Ca₂Ag₃GaAl₄ [P-4m2] by DFT-r2SCAN → nearest neighbours (Ag–Al) 2.54 Å, nearest neighbours (Ga–Al) 2.62 Å, nearest neighbours (Ca–Al) 3.29 Å
ZrCuZn [Immm] by DFT-r2SCAN → nearest neighbours (Cu–Zn) 2.53 Å, nearest neighbours (Zr–Zr) 2.80 Å
Y₄Rh₃Au [P4/mmm] by DFT-r2SCAN → nearest neighbours (Y–Rh) 2.95 Å, nearest neighbours (Y–Au) 3.10 Å
Ti₂NbGa [Cmcm] by DFT-r2SCAN → nearest neighbours (Ti–Nb) 2.72 Å, nearest neighbours (Ti–Ga) 2.74 Å
HfCo₂SiC [Cmcm] by DFT-r2SCAN → nearest neighbours (Co–C) 1.78 Å, nearest neighbours (Co–Si) 2.26 Å, nearest neighbours (Hf–C) 2.41 Å
Zr₃Fe₂Pd₂As₄ [Pm] by DFT-r2SCAN → nearest neighbours (Fe–As) 2.44 Å, nearest neighbours (Fe–Fe) 2.49 Å, nearest neighbours (Pd–As) 2.49 Å, nearest neighbours (Zr–As) 2.62 Å, nearest neighbours (Zr–Fe) 2.73 Å
VPt₁₄Zn [P4/mmm] by DFT-r2SCAN → nearest neighbours (V–Pt) 2.72 Å, nearest neighbours (Pt–Pt) 2.73 Å, nearest neighbours (Pt–Zn) 2.74 Å
YSc₂As₃ [Immm] by DFT-r2SCAN → nearest neighbours (Sc–As) 2.74 Å, nearest neighbours (Y–As) 2.81 Å
C₁₀H₁₉N₂O₅P [P-1] by r²SCAN+rVV10 → nearest neighbours (H–O) 1.01 Å, nearest neighbours (H–N) 1.03 Å, nearest neighbours (C–H) 1.08 Å, nearest neighbours (C–N) 1.31 Å, nearest neighbours (C–O) 1.32 Å, nearest neighbours (P–O) 1.51 Å
AgS₂Cl [C2/m] by r²SCAN+rVV10 → nearest neighbours (S–S) 1.91 Å, nearest neighbours (Ag–Cl) 2.47 Å, nearest neighbours (Ag–S) 2.64 Å
NaGeBr₃ [R3c] by r²SCAN+rVV10 → nearest neighbours (Ge–Br) 2.57 Å, nearest neighbours (Na–Br) 2.95 Å
BaCuHg₂F₈ [P-1] by r²SCAN+U → nearest neighbours (Cu–F) 1.87 Å, nearest neighbours (Hg–F) 2.28 Å, nearest neighbours (Ba–F) 2.55 Å
Na3LiPa2Te6 [C2/m] by r²SCAN+rVV10 → nearest neighbours (Pa–Te) 3.08 Å, nearest neighbours (Li–Te) 3.11 Å, nearest neighbours (Na–Te) 3.19 Å
V3NiAl [P21/m] by DFT-r2SCAN → nearest neighbours (Ni–Al) 2.47 Å, nearest neighbours (V–V) 2.50 Å, nearest neighbours (V–Ni) 2.51 Å
Cs₂RbEuCl₆ [R-3m] by r²SCAN+rVV10 → nearest neighbours (Eu–Cl) 2.67 Å, nearest neighbours (Rb–Cl) 3.14 Å, nearest neighbours (Cs–Cl) 3.56 Å
gamma-brass Ag₉In₄ by DFT-r2SCAN → nearest neighbours (Ag–Ag) 2.81 Å, nearest neighbours (Ag–In) 2.81 Å
CaMgGe [Pnma] by DFT-r2SCAN → nearest neighbours (Mg–Ge) 2.75 Å, nearest neighbours (Ca–Ge) 3.09 Å
Pt₂Ag₅Au₄ [P2/m] by DFT-r2SCAN → nearest neighbours (Pt–Pt) 2.65 Å, nearest neighbours (Pt–Ag) 2.77 Å, nearest neighbours (Pt–Au) 2.78 Å, nearest neighbours (Ag–Ag) 2.82 Å, nearest neighbours (Au–Au) 2.82 Å
C₁₃H₁₁ClF₃NO₂ [P-1] by r²SCAN+rVV10 → nearest neighbours (C–H) 1.08 Å, nearest neighbours (C–O) 1.22 Å, nearest neighbours (C–C) 1.34 Å, nearest neighbours (C–F) 1.34 Å, nearest neighbours (C–N) 1.41 Å, nearest neighbours (C–Cl) 1.72 Å
Ba₂AgHfS₅ [Cmc2₁] by r²SCAN+rVV10 → nearest neighbours (Ag–S) 2.38 Å, nearest neighbours (Hf–S) 2.46 Å, nearest neighbours (Ba–S) 3.06 Å
Mg₂Ru₂P [P4/mbm] by DFT-r2SCAN → nearest neighbours (Ru–P) 2.28 Å, nearest neighbours (Mg–Ru) 2.68 Å
RbBe₂B₂O₄(BO₃) [Pmn2₁] by DFT-r2SCAN → nearest neighbours (B–O) 1.32 Å, nearest neighbours (Be–O) 1.57 Å, nearest neighbours (Rb–O) 2.81 Å
Ba6AsSe2Br3 [C2/m] by r²SCAN+rVV10 → nearest neighbours (Ba–As) 3.19 Å, nearest neighbours (Ba–Se) 3.24 Å, nearest neighbours (Ba–Br) 3.38 Å
NbVGeC [P-3m1] by DFT-r2SCAN → nearest neighbours (V–C) 2.07 Å, nearest neighbours (Nb–C) 2.18 Å, nearest neighbours (V–Ge) 2.60 Å